r²SCAN+rVV10 gives the reaction Br(g) → Br(surface) on clean p(2×2)-reconstructed Si(100) surface with asymmetric (buckled) dimers after uptake of 6.8 Br atoms/nm² (surface unit cell of 1.18 nm²) (remark: this method missed its lab check on metals) a mean energy of reaction for building up this coverage from zero of -3.63 eV.
r²SCAN+rVV10 predicts that the reaction 1/2 F2(g) → F(surface) on initially clean Cu(111) after adsorption of 27.3 F atoms per nm² (surface unit cell of 0.66 nm²) (remark: this method missed its lab check; a rebuilt layer, which a real surface needn't reach) has a mean energy of reaction for building up this coverage from zero of -2.83 eV and a mean reaction energy between 18.2 nm⁻² and this coverage of -2.72 eV.